DFT results

According to DFT (r2SCAN), CaRh5As3 [Cmcm] has an E$_f$ of -0.62 eV/atom. At the DFT (r2SCAN) level, BaP$_8$ [P-1, triclinic] shows a net magnetization of 0.00 μ_B/atom. According to PBEsol+DMFT at 600 K with a fixed double counting, paramagnetic, Ru3Al2Si [Cmmm] has a PM-state E$_{gap}$ (DMFT) of 0.0 eV, a DMFT mass enhancement of 1.15, a Sommerfeld parameter γ per f.u. in dynamical mean-field theory (DMFT) of 9.2 mJ/(mol K²), an instantaneous local moment (DFT+DMFT) of 1.402 Bohr magnetons and a long-time μ$_{loc}$ (DMFT) of 0.10 Bohr magnetons. At the DFT (r2SCAN) level, the (116) face of NbRh$_4$In$_3$ [I4/mmm, tetragonal] shows a work function of 4.24 eV.